First-principles data

Compound	Space group	System	Theory	Remark	Result
KSrSb	P6<sub>3</sub>/mmc, no. 194	calcium on the potassium site, sublattice concentration 1/16	rev-vdW-DF2	doubtful: it includes the strain energy of another functional's geometry	ΔE<sub>sub</sub> 0.44 eV
full-Heusler MnCo<sub>2</sub>Al	-	copper on the cobalt site, 25% Cu doping	PBEsol+DMFT	-	largest long-lived d-shell local moment in the paramagnetic state 3.244 μB; maximum equal-time d-shell moment 3.458 μB
Hf6PdIn2	P-62m	-	HSE06	-	DOS within ~0.4 eV of E<sub>F</sub> 0.650 states/eV per atom
LaIrPdAs2	P4/nmm	Zr substituting for La, 1 in 8	vdW-DF2	doubtful: it includes the strain energy of another functional's geometry	ΔE<sub>sub</sub> 2.83 eV